Simulation summary

| Crystal | Symmetry | Case | Theory | Total energy per atom referenced to zero strain [meV/atom] | Average in-plane stress (σ<sub>xx</sub> + σ<sub>yy</sub>)/2 (tensile > 0) [GPa] |
|---|---|---|---|---|---|
| trigonal ordered MoS<sub>0.25</sub>SeTe<sub>0.75</sub> | P3m1 | +3% biaxial strain in the (0001) plane, other dimensions held | PET-OMat-S+D3(BJ) (machine-learned potential) | 22.95 | 5.492 |